PbMg2SiAs4 [I-4, No. 82] was studied in SevenNet-l3i5 (machine-learned potential), where its volume per atom equals 27 Å³/atom.

Within PBEsol, AuNb [P4/mmm, No. 123] is found to have a Debye temperature (elastic) of 294.4 K.

NaCl-type BaO (+2.4% biaxial strain parallel to (001), zero out-of-plane strain) was studied in DSH, where its theoretical band gap equals 4.7 eV. Experimentally, unstrained BaO (Fm-3m) has a band gap of 3.8 eV.

Cd2MgSTe2 [Cm, No. 8] was studied in SCAN+rVV10 (remark: doubtful), where its directional harmonic mean hole mass ⟨1/mh*⟩⁻¹ equals 0.317 m₀.

AgMgCsS2 [Cmme, No. 67] (+3% equibiaxial strain in (010)) was studied in PBEsol (remark: without LO-TO splitting), where its highest phonon wavenumber at q = 0 (without LO–TO splitting) equals 366 cm^-1.

Within SG4, AuCu5 [P4/mmm] is found to have a D(E) averaged from about 0.2 eV below to about 0.2 eV above EF of 0.277 states/eV per atom.

Cs4TlICl4 [I4/m] was studied in r2SCAN+SOC, where its mixing enthalpy with respect to I4 Cs4TlCl5 and I4 Cs4TlI5 equals 11.86 meV atom⁻¹.

PbNi3 [I4/mmm, No. 139] was studied in r²SCAN, where its theoretical band gap equals 0.0 eV.

PdSrAs [I4_1md, No. 109] was studied in MACE-MPA-0 (machine-learned potential), where its highest phonon frequency at q = 0 for the cell used in the calculation equals 181.4 cm^-1.

Within PBEsol, orthorhombic OsB2 [Pmmn, No. 59] (+1% equibiaxial strain in (001)) is found to have a D(E) averaged from about 0.2 eV below to about 0.2 eV above EF of 0.210 states/eV per atom, a ħω_p (directional average) of 4.477 eV, a directionally averaged resistivity–mean free path product of 15.64 10⁻¹⁶ Ω m², an energy relative to the unstrained structure of 3.850 meV atom⁻¹ and a ⟨σ∥⟩ (tension positive) of 6.611 GPa.

Within r2SCAN+D3(BJ), Au2Sr2AsPO8 [Amm2, No. 38] is found to have a directional harmonic mean hole mass ⟨1/mh*⟩⁻¹ of 1.217 m₀.

TiCu2Li2S4 [I-42m, No. 121] was studied in PBEsol, where its directional harmonic mean hole mass ⟨1/mh*⟩⁻¹ equals 0.864 m₀, its Hill-averaged shear modulus GH equals 18.68 GPa, its Young's modulus (Voigt–Reuss–Hill average) equals 49.30 GPa, its c11 equals 97.52 GPa and its c12 equals 29.91 GPa.